Simulation summary

| Compound | Space group | System | Theory | Remark | Result |
|---|---|---|---|---|---|
| ZrO2 | Pca21 | Cd substituting for Zr, 12.5% Cd | r2SCAN meta-GGA | - | net spin magnetisation per cell 2 μB; maximum site-projected spin moment 0.453 μB |
| IrMgBa2O6 | Fm-3m, #225 | substitutional lithium impurity at the magnesium site, substituted fraction x = 1/4 | DFT (PBEsol) | not the ground state; doubtful: the cells may be in different spin or electronic states, so their differences needn't come from the stated change | net spin magnetisation per cell 4.986 μB |
| zinc-blende GaN | F-43m | Au substituting for Ga, 1 in 16 | BLYP+D3(BJ) | - | net spin magnetisation per cell 2 μB; maximum site-projected spin moment 0.450 μB |
| wakefieldite (yttrium orthovanadate) | - | substitutional platinum impurity at the yttrium site, substituted fraction x = 1/6 | mBEEF | - | net spin magnetisation per cell 1 μB; maximum site-projected spin moment 0.590 μB |
| SnSi2 | P2/m, #10 | substitutional arsenic impurity at the silicon site (site 2 of 4), substituted fraction x = 1/16 | GAM | doubtful | net spin magnetisation per cell 0.258 μB; maximum site-projected spin moment 0.036 μB |
| ordered Ga0.5Al0.5Se0.5S0.5 | P-3m1, #164 | neutral vacant gallium site, simulation box of 32 atoms | r2SCAN+D3(BJ) | doubtful: the moment doesn't fit the electron count, so bands are partly filled on this k-mesh | net spin magnetisation per cell 0.778 μB; maximum site-projected spin moment 0.158 μB |
| Ge2N2O | Cm, #8 | substitutional zinc impurity at the germanium site, substituted fraction x = 1/12 | r2SCAN meta-GGA | - | net spin magnetisation per cell 2 μB; maximum site-projected spin moment 0.631 μB |
| IrY6O12 | R-3, #148 | substitutional dysprosium impurity at the yttrium site, substituted fraction x = 1/12 | DFT (PBEsol) | - | net spin magnetisation per cell 11 μB; maximum site-projected spin moment 5.021 μB |
| AlGaNSb | Cc, #9 | neutral vacant antimony site, simulation box of 40 atoms | r2SCAN meta-GGA | - | net spin magnetisation per cell 1 μB; maximum site-projected spin moment 0.093 μB |
| ordered ZrI2.5Cl0.5 | Amm2, #38 | substitutional tellurium impurity at the iodine site (site 2 of 3), 5% Te substitution | DFT-LDA | doubtful | net spin magnetisation per cell 0.001 μB; maximum site-projected spin moment 0.001 μB |
| cinnabar (mercury sulfide) | P3221, #154 | substitutional rhenium impurity at the mercury site, substituted fraction x = 1/12 | r2SCAN+rVV10 | - | net spin magnetisation per cell 1 μB; maximum site-projected spin moment 0.728 μB |
| AgUBa3S6 | R-3c, #167 | substitutional protactinium impurity at the uranium site, substituted fraction x = 1/4 | DSH | - | net spin magnetisation per cell 3 μB; maximum site-projected spin moment 1.286 μB |
| IrNaK2H6 | Fm-3m, #225 | substitutional cadmium impurity at the iridium site, substituted fraction x = 1/4 | MS2 | - | net spin magnetisation per cell 1 μB; maximum site-projected spin moment 0.079 μB |
| hexagonal perovskite barium nickelate | - | substitutional cadmium impurity at the nickel site, substituted fraction x = 1/6 | DFT (PBEsol) | doubtful: the moment doesn't fit the electron count, so bands are partly filled on this k-mesh | net spin magnetisation per cell 1.851 μB; maximum site-projected spin moment 0.173 μB |
| MnSb2S4 | P-1, #2 | substitutional selenium impurity at the sulfur site (site 4 of 4), substituted fraction x = 1/16 | rVV10 | not the ground state | net spin magnetisation per cell 20 μB; maximum site-projected spin moment 4.273 μB |
| LaScBi2O6 | R3 | Sn substituting for Bi (site 2 of 2), 1 in 6 | DFT (PBEsol) | - | net spin magnetisation per cell 1 μB; maximum site-projected spin moment 0.161 μB |
| BaTl2Cr2O8 | R-3m | neutral O vacancy (2-fold site), 26-atom cell | r2SCAN meta-GGA | - | net spin magnetisation per cell 2 μB |
| aluminum tetraoxycarbide | Cmc21, #36 | substitutional lead impurity at the aluminum site (site 3 of 3), 12.5% Pb substitution | r2SCAN+rVV10 | - | net spin magnetisation per cell 1 μB; maximum site-projected spin moment 0.376 μB |
| ordered Mg0.875Zn0.125O | P4/mmm, #123 | substitutional silver impurity at the magnesium site (site 4 of 4), substituted fraction x = 1/28 | DFT (PBEsol) | - | net spin magnetisation per cell 1 μB; maximum site-projected spin moment 0.382 μB |
| LuAG garnet | - | substitutional titanium impurity at the lutetium site, substituted fraction x = 1/12 | r2SCAN meta-GGA | - | net spin magnetisation per cell 1 μB; maximum site-projected spin moment 0.831 μB |
| arsenic dioxide | - | substitutional phosphorus impurity at the oxygen site (site 1 of 3) in a sheet, substituted fraction x = 1/16 | r2SCAN meta-GGA | - | net spin magnetisation per cell 1 μB; maximum site-projected spin moment 0.379 μB |
| hexagonal lithium manganese borate | - | neutral vacant oxygen site (site 1 of 3), simulation box of 36 atoms | DFT (PBEsol) | not the ground state | net spin magnetisation per cell 30 μB; maximum site-projected spin moment 4.159 μB |
| AuRbS2O8 | P-1, #2 | neutral copper at an interstitial site, simulation box of 36 atoms | DFT (PBEsol) | - | net spin magnetisation per cell 1 μB; maximum site-projected spin moment 0.403 μB |
| CrRbS2O8 | P-3, #147 | substitutional selenium impurity at the sulfur site, substituted fraction x = 1/6 | mBEEF | - | net spin magnetisation per cell 9 μB; maximum site-projected spin moment 2.896 μB |